Calculated properties

a Ga vacancy near the interface of SiO2 on the polar faces of Al0.25Ga0.75N, 3.9 Å into the Al0.25Ga0.75N from interface 2, the N face, (000-1), of Al0.25Ga0.75N against SiO2, at a site bonded to 4 N; hybrid DFT (HSE06) (remark: one site in one model; the defect moves or rebonds away from this site); M_tot (spin) for charge state +3 0.00 μB; shortest N···N separation across the vacancy, charge state +3 1.26 Å
Si dangling bond (backed by three C) with added SH near the interface of nitrided SiO2 on the polar faces of 4H-SiC, 0.7 Å into the 4H-SiC from interface 1 (4H-SiC Si face (0001), SiO2 nitrided); hybrid DFT (HSE06) (remark: one site in one model; its depth differs with its charge); M_tot (spin) for charge state 0 0.00 μB
Ga vacancy near the GaN(0001)/Al2SiO5 interface, 1.5 Å inside GaN from its N-polar (000-1) interface with Al2SiO5 (interface 2), bonded to 4 N; hybrid DFT (HSE06) (remark: one site in one model; the defect moves or rebonds away from this site); M_tot (spin) for charge state +1 0.00 μB; shortest N···N separation across the vacancy, charge state +1 1.11 Å
Si vacancy with added H near the interface of HfO2 on Si(001), distance from interface 1 3.1 Å, within Si, upper (001) face adjoining HfO2; hybrid DFT (HSE06) (remark: one site in one model; the passivant doesn't stay bonded at the defect; the defect moves or rebonds away from this site; its depth differs with its charge); M_tot (spin) for charge state +2 1 μB; closest-neighbor bond length of the H atom, to O, charge state +2 0.963 Å; IAO charge on the hydrogen atom (q = +2) 0.39 e; highest Hirshfeld atomic spin density, on Si, q = +2 0.53 μB
Si dangling bond (backed by two Si and one O) with added F near the interface of Al-doped HfO2/SiO2 on Si(001), distance from interface 1 0.6 Å, within Si, upper (001) face adjoining SiO2; hybrid DFT (HSE06) (remark: one site in one model); M_tot (spin) for charge state 0 0.00 μB; closest-neighbor bond length of the F atom, to Si, charge state 0 1.590 Å; IAO charge on the fluorine atom (q = 0) -0.53 e
an O vacancy with added S near the interface of amorphous HfO2 on amorphous SiO2, 1.2 Å into the amorphous HfO2 from interface 1; hybrid DFT (HSE06) (remark: one site in one model; the defect moves or rebonds away from this site); M_tot (spin) for charge state +4 0.00 μB; closest-neighbor bond length of the S atom, to O, charge state +4 1.567 Å; IAO charge on the sulfur atom (q = +4) 0.88 e
Si on Ga's site with added H near the interface of pseudomorphic Al0.25Ga0.75N on GaN(0001), 3.6 Å into the GaN from interface 1, the Ga face, (0001), of GaN against Al0.25Ga0.75N; hybrid DFT (HSE06) (remark: one site in one model; the passivant doesn't stay bonded at the defect); M_tot (spin) for charge state +2 0.00 μB
vacant Ge site near the boundary between HfO2 and a Ge(001) substrate, 4-fold Ge-coordinated site in Ge, 7.5 Å away from interface 1, where the upper Ge(001) face meets HfO2; hybrid DFT (HSE06) (remark: one site in one model); M_tot (spin) for charge state -2 0.00 μB; shortest Ge···Ge separation across the vacancy, charge state -2 3.11 Å